DFT results

1. Li4KBr5 (space group No. 36): r2SCAN+rVV10 net magnetic moment μ 0.00 μ_B/atom
2. CrAlAg2O4 (space group No. 164): r2SCAN+U net magnetic moment μ 0.00 μ_B/atom
3. In2Pt8Si (space group No. 123): r2SCAN net magnetic moment μ 0.00 μ_B/atom
4. UB (space group C2/m): PBE net magnetic moment μ 0.00 μ_B/atom
5. NbCd2LuO6 (space group No. 148): HSE06 net magnetic moment μ 0.00 μ_B/atom
6. Na2Hg3S4 (space group P-1): r2SCAN+rVV10 net magnetic moment μ 0.00 μ_B/atom
7. cesium hexachlorogermanate (space group No. 225): HSEsol net magnetic moment μ 0.00 μ_B/atom
8. Ba2P2PoS5 (space group No. 1): r2SCAN+rVV10 net magnetic moment μ 0.00 μ_B/atom
9. AlIr2CeSi (space group No. 129): PBE net magnetic moment μ 0.14 μ_B/atom
10. Hg3C2H2 (space group No. 199): HSE06+D3 net magnetic moment μ 0.00 μ_B/atom
11. CdMgSrP2 (space group No. 156): r2SCANh net magnetic moment μ 0.00 μ_B/atom
12. Mn2LuB2 (space group No. 139): r2SCAN net magnetic moment μ 0.00 μ_B/atom
13. PdTlF6 (space group No. 84): r2SCAN net magnetic moment μ 0.00 μ_B/atom
14. In5Pt3Pr (space group No. 38): r2SCAN (remark: 4f moments left out) net magnetic moment μ 0.00 μ_B/atom
15. Cu2NdGe2 (space group No. 139): PBEsol (remark: 4f moments left out) net magnetic moment μ 0.00 μ_B/atom
16. Rb2CuFeCl6 (space group I4/mmm): HSE06 net magnetic moment μ 0.00 μ_B/atom